SiP (R3m), sheet, 2 layers
functional: DFT-LDA
average electron effective mass: 0.25 m₀